{"formula": "ZnGaInO4", "sg": "R3m", "xc": "DFT-PBEsol", "lowest zone-center optical phonon frequency (negative if imaginary) [cm-1]": 86.71}
{"formula": "Zn3Pt3Zr2Hf", "sg": "Amm2", "xc": "DFT (r2SCAN)", "lowest zone-center optical phonon frequency (negative if imaginary) [cm-1]": 89.63}